Simulation summary

According to MACE-MPA-0 (machine-learned potential), Sc₃GaO (P6₃/mmc, hexagonal) has a Voigt–Reuss–Hill shear modulus of 45.26 GPa, a VRH Young's modulus of 116.5 GPa, a C11 of 197.9 GPa, a C12 of 48.50 GPa, a C13 of 37.44 GPa and a C33 of 177.2 GPa. At the PBEsol level, Zr3Cu (P4/mmm) (remark: without LO-TO splitting) shows a highest optical phonon frequency at Γ of 197 1/cm. At the PET-MAD-S 1.6+D3(BJ) (machine-learned potential) level, Sc4In2YN7 (R3m) (remark: without LO-TO splitting) shows a highest optical phonon frequency at Γ of 660 1/cm. At the HSE06 level, AgGaSe2 (R-3m) (on the lattice of AgAlSe2) shows a computed min. direct gap of 1.207 eV. Experimentally, unstrained AgGaSe2 (chalcopyrite, I-42d) has a band gap of 1.8 eV (298 K). At the r2SCAN+rVV10 level, PtAgC4N4 (Cmcm) shows a volume per atom of 17.6 Å3/atom. According to SCAN, LaTiBiO₆ (P312, trigonal) has a ΔH_f of -2.56 eV per atom. At the HSE06 level, HgGaS₂ (I4/mcm, tetragonal) (lattice fixed to that of InGaS₂) shows a computed VBM–CBM gap of 0.00 eV. At the HSE06 level, K₂MgSnS₄ (I4̄2m, tetragonal) shows a computed min. direct gap of 3.622 eV and a directional harmonic mean hole mass ⟨1/m_h*⟩⁻¹ of 1.004 m₀.